formula; case; functional; remark; standard free energy change ΔG° at 25 °C [kJ/mol]
aqueous conversion of [La(C2H5O7P2)(H2O)5] (distorted dodecahedral, singlet, ligand bound by 3 phosphoryl O, protonated at alcohol O and phosphoryl O) to [La(C2H5O7P2)(H2O)7] (tricapped trigonal prismatic, singlet, ligand bound by 2 phosphoryl O, protonated at alcohol O and phosphoryl O); "balanced by liquid water; ligand, in any protonation state: 1-hydroxyethane-1,1-diphosphonate"; r2SCAN-D4/SMD//B3LYP-D4 with no outer waters; not checked against measurements; 9.8